Simulation summary

| compound | system | method | remark | electric quadrupole coupling constant C_Q of the O-17 nucleus [MHz] | ηQ |
|---|---|---|---|---|---|
| amorphous InGaZnO4 | O atom (bonded to 2 In, 1 Ga and 1 Zn; 3.11 Å from the defect) at an O vacancy holding two H (charge 0; as two H on metals; the missing O was bonded to 2 In, 1 Ga and 1 Zn; nearest metals Ga at 2.1 Å, In at 2.2 Å, Zn at 2.3 Å, In at 2.5 Å and Zn at 3.2 Å) | DFT-r2SCAN | such values missed their lab check; a learned potential made the glass; the sign means little, as η is near 1 | 2.21 | 0.92 |